Computed values

According to HSE, Ta on Al's site in wurtzite AlN [P63mc] (charge -1, spin 3/2, about Cs symmetry, nucleus: Al with 4 N at 1.86 to 1.95 Å, 2.93 Å from the atom with the most spin, mean of 2 alike) (remark: sensitive to the k-mesh) has a quadrupole coupling eQVzz/h of ²⁷Al of -4.86 MHz, a field-gradient asymmetry η of 0.06, a net spin on the atom (in its Voronoi cell) of 0.140 electrons, a net s spin on the atom (in its PAW sphere) of 0.001 electrons, a net p spin on the atom (in its PAW sphere) of 0.015 electrons and a net d spin on the atom (in its PAW sphere) of 0.017 electrons.
At the DD-PBE0 on HSE06 geometries level, a Mg–N defect pair (Mg(Al)–N(O)) in θ-Al₂O₃ (charge +1, spin 1/2, on the O site with 3 Al at a mean 1.83 Å and the Al site with 6 O at a mean 1.93 Å, about C1 symmetry, nucleus: Al with 3 O at 1.72 to 1.76 Å and 1 N at 1.91 Å, 1.91 Å from the atom with the most spin) shows a quadrupole coupling eQVzz/h of ²⁷Al of 9.21 MHz and a net spin on the atom (in its Voronoi cell) of 0.002 electrons.